Computed values

compound, space group, theory, result
C₅H₁₁NO₂S, "C2/c, No. 15", r2SCAN+rVV10, N 2p PDOS per atom integrated over occupied states 3.9; band center ε_2p − E_VBM of occupied N states -7.78 eV; S 3p PDOS per atom integrated over occupied states 4.0; band center ε_3p − E_VBM of occupied S states -2.28 eV
MnAu₂Zn₅, "I4/mmm, No. 139", r2SCAN, d_NN(Au–Zn) 2.64 angstrom; d_NN(Mn–Zn) 2.68 angstrom; first-neighbor distance r(Zn–Zn) 2.68 angstrom
BaZnGa₂, "R3̄m, No. 166", r2SCAN, interband part of Im ε(ω) at a photon energy of 0.5 eV 37; interband part of Im ε(ω) at a photon energy of 0.75 eV 27; interband part of Im ε(ω) at a photon energy of 1 eV 23; interband part of Im ε(ω) at a photon energy of 1.25 eV 25; interband part of Im ε(ω) at a photon energy of 1.5 eV 21; interband part of Im ε(ω) at a photon energy of 2 eV 13
KBC₉N₃F₅, "P2₁/c, No. 14", r2SCAN, B quadrupolar coupling magnitude 0.612 MHz; frequency of the uppermost B NQR line 0.306 MHz